DFT results

| Crystal | Case | Method | Remark | Result |
|---|---|---|---|---|
| a free-standing (010) film of 6 cation layers cut from polar orthorhombic (Pca21) Hf0.5Zr0.5O2 | polar axis c, Hf and Zr in alternate planes, with 2 HF taken up on each face per 27 Å² cell | LDA on r2SCAN+rVV10 geometries | not checked against measurements | surface energy (mean of both faces, relative to the crystal and free HF at 0 K) -1.06 J/m²; relative energy (references: bulk monoclinic P21/c and free HF, 0 K) -249.2 meV per cation; energy of the uncleaved crystal above the bulk monoclinic phase (space group P21/c) 43.3 meV per cation; E_ads per HF on the clean slab (negative if exothermic) -2.556 eV |
| a free-standing (101) film of 6 cation layers cut from polar orthorhombic (Pca21) ZrO2 | polar axis c, 1×2 cell, with 1 × (O²⁻ added on the positive face and O²⁻ taken off on the negative face) per 74 Å² cell | HSE06 on r2SCAN+rVV10 geometries | not checked against measurements | surface energy (mean of both faces) 1.62 J/m²; E − E(bulk monoclinic P21/c) 686.3 meV per cation; energy of the uncleaved crystal above the bulk monoclinic phase (space group P21/c) 62.7 meV per cation; energy change relative to the bare film per pair of surface charges added (negative = favorable) -0.660 eV; vacuum level difference between the polar faces (positive minus negative) 0.33 eV; Δ(E_vac − E_VBM) relative to the bare film (bulk VBM, mean of the two faces) 0.14 eV |
| unsupported (111) nanosheet of 5 cation layers taken from the cubic P-43m polymorph of HfO2 | at -1.5% biaxial strain, bare, held to its symmetry | one-shot HSE06 on r2SCAN+rVV10 orbitals and geometries | not checked against measurements; keeps its phase only while its symmetry is held | surface energy (mean of both faces, relative to the equally strained crystal) 0.99 J/m²; ΔE vs. unstrained bulk m-phase (P21/c) 462.2 meV per cation |
| a free-standing (01-11) film of 6 cation layers cut from hexagonal (P-3m1) La2O3 | indexed on a 3.9 × 3.9 × 6.1 Å cell, at -2% biaxial strain, bare | LDA on r2SCAN+rVV10 geometries | not checked against measurements | surface energy (mean of both faces, relative to the equally strained crystal) 0.83 J/m²; energy relative to the bulk hexagonal (P-3m1) phase without strain 219.8 meV per cation; energy of the equally strained crystal that it was cut from relative to the bulk hexagonal (P-3m1) phase without strain -5.9 meV per cation; absolute vacuum-level difference between the two surfaces 0.00 eV |